When CaMg4Pd2 (space group P42/mnm) is calculated with DFT (r2SCAN), the shear modulus is 22 GPa and the Young's modulus is 58 GPa.
We ran DFT (r2SCAN) on a (321)-oriented A15 Ti3Pt surface and found that its surface energy is 2.3 J/m2.
When boron nitride (space group P63/mmc) is calculated with diffusion Monte Carlo on cohesion (with LDA's fixed nodes), the cohesive energy by diffusion Monte Carlo is 6.85 eV per atom. In experiments on BN (P63/mmc), the cohesive energy is 6.6 eV per atom (hexagonal).
When a (101)-oriented marcasite-type OsAs2 surface is calculated with DFT (r2SCAN), the work function is 5.0 eV.
We ran DFT (r2SCAN) on cryolite-type sodium hexafluoroindate and found that its density is 3.72 g/cm³, its energy above competing phases is -25 meV/atom and its cohesive energy is 4.04 eV/atom.
When Ba2GdCu3O6 (space group P4/mmm) is calculated with r²SCAN+U, the formation energy is -2.2 eV/atom.
We ran AMSET (on r²SCAN's bands) on Mg2Cd3TeS4 (space group P21) (light: lamp, lifetime: 1, gap: HSE06, bands: semilocal) and found that its mobility of electrons in the cell is 150.6 cm²/(V s) and its mobility of holes in the cell is 4.9 cm²/(V s).
When Mo2GaC MAX phase (space group P63/mmc) is calculated with PBEsol+DMFT at 600 K with a fixed double counting, paramagnetic, the paramagnet's gap by DMFT is 0.0 eV, the mass enhancement by DMFT is 1.11, the electronic heat capacity coefficient γ by DMFT, per formula unit is 5.9 mJ/(mol K²), the instantaneous local moment by DMFT is 1.753 μB and the lasting local moment by DMFT is 0.10 μB. In experiments on it, the band gap is 0 eV (MAX phase, a metal, no gap).